Computed values

* BaMnCm2S5 (space group I4/mcm): DFT (r2SCAN) bulk over shear modulus 1.90, longitudinal sound speed 4.03 km/s, transverse sound speed 2.24 km/s, mean sound speed 2.50 km/s, Debye temperature 261 K, minimum lattice thermal conductivity 0.58 W/(m K)
* Ti4GaC2Bi (space group P-6m2): DFT (r2SCAN) (remark: metallic, and in good metals electrons carry most of the heat) bulk over shear modulus 1.55, longitudinal sound speed 6.01 km/s, transverse sound speed 3.54 km/s, mean sound speed 3.92 km/s, Debye temperature 476 K, minimum lattice thermal conductivity 1.2 W/(m K)
* orthorhombic FePtAl (space group Cmcm, no. 63): DFT (r2SCAN) (remark: metallic, and in good metals electrons carry most of the heat) bulk over shear modulus 2.44, longitudinal sound speed 5.05 km/s, transverse sound speed 2.60 km/s, mean sound speed 2.91 km/s, Debye temperature 363 K, minimum lattice thermal conductivity 1.0 W/(m K)
* ZrPd9Ag2 (space group P4/mmm): DFT (r2SCAN) (remark: metallic, and in good metals electrons carry most of the heat) bulk over shear modulus 3.13, longitudinal sound speed 4.58 km/s, transverse sound speed 2.17 km/s, mean sound speed 2.44 km/s, Debye temperature 290 K, minimum lattice thermal conductivity 0.79 W/(m K)
* rhombohedral Co<sub>3</sub>Ni<sub>2</sub> (space group R-3m, no. 166): DFT (r2SCAN) (remark: metallic, and in good metals electrons carry most of the heat) bulk over shear modulus 2.08, longitudinal sound speed 6.24 km/s, transverse sound speed 3.38 km/s, mean sound speed 3.77 km/s, Debye temperature 510 K, minimum lattice thermal conductivity 1.5 W/(m K)
* tetragonal La<sub>2</sub>Ru<sub>3</sub>IrGe<sub>4</sub> (space group P-4m2, no. 115): DFT (r2SCAN) (remark: metallic, and in good metals electrons carry most of the heat) bulk over shear modulus 1.76, longitudinal sound speed 4.89 km/s, transverse sound speed 2.78 km/s, mean sound speed 3.09 km/s, Debye temperature 346 K, minimum lattice thermal conductivity 0.82 W/(m K)
* Nb2CrFe (space group Fm-3m): DFT (r2SCAN) (remark: metallic, and in good metals electrons carry most of the heat) bulk over shear modulus 2.41, longitudinal sound speed 6.04 km/s, transverse sound speed 3.12 km/s, mean sound speed 3.50 km/s, Debye temperature 427 K, minimum lattice thermal conductivity 1.2 W/(m K)
* monoclinic NaBaFe<sub>2</sub>F<sub>9</sub> (space group P2<sub>1</sub>/c, no. 14): r²SCAN+U bulk over shear modulus 2.44, longitudinal sound speed 4.41 km/s, transverse sound speed 2.27 km/s, mean sound speed 2.54 km/s, Debye temperature 318 K, minimum lattice thermal conductivity 0.88 W/(m K)